First-principles data

| Formula | Case | Theory | Remark | Result |
|---|---|---|---|---|
| hydroxylated monoclinic ZrO2(-111), with 4.5 bridging OH per nm² | O atom (bonded to C; accepting an H bond from O) of intact adsorbed CoCp(CO)2, coverage 0.75 per nm² | HSE06 ΔSCF on r2SCAN+rVV10 geometries | its lab check passed, but had no case like this | O 1s core ionization energy (relative to the vacuum level of the surface with no adsorbate, calibrated using one experimental peak) 538.67 eV; O 1s BE shift from the substrate signal 4.04 eV |
| hydroxylated hexagonal La2O3(0001), with 10.0 OH per nm² | surface O atom (bonded to H and 2 La, and to Al of the adsorbate; donating an H bond to O; 0.2 Å above the adsorbate-free surface's top heavy atom) beside the adsorbed product of the step O-H* + AlEt3 → O-AlEt2* + C2H6, coverage 0.83 per nm² | PBEsol ΔSCF on r2SCAN+rVV10 geometries | its lab check passed, but had no case like this; one of several forms of this termination; the surface is metastable, as it has a lower form; the product may have lower forms; a little less sure, as it converged slowly | O 1s core ionization energy (relative to the vacuum level of the surface with no adsorbate, calibrated using one experimental peak) 535.04 eV |